Simulation summary

compound	symmetry	method	result
Ca4GeN4	P21/c, no. 14	r2SCAN	rate of change of the top mode's frequency with pressure 7.5 cm-1/GPa; γ_i of the highest-frequency mode 0.99; smallest Gruneisen parameter of phonon modes at 50 cm-1 and above 0.6; B 90 GPa
TiTaB2	Amm2	PBEsol with spin–orbit coupling	electron–phonon coupling constant λ 0.28; partial λ of the lowest three phonon branches relative to λ_tot 31 %; T_c 0.00 K; T_c^aniso 0.00 K; electronic specific heat coefficient γ including electron-phonon enhancement 4.8 mJ/(K² mol of formula units); electronic density of states N(E_F) for both spin directions 0.40 per eV per atom
A-site-ordered spinel LiFeCr4O8	-	r2SCAN+U	mean on-site interatomic force constant (IFC) for Li 72 N/m; mean on-site interatomic force constant (IFC) for Fe 289 N/m; mean on-site interatomic force constant (IFC) for Cr 379 N/m; mean on-site interatomic force constant (IFC) for O 237 N/m
Hg2GeSe4	I-4, no. 82	r2SCAN+rVV10 and r2SCAN	elastic constant C16 3.2 GPa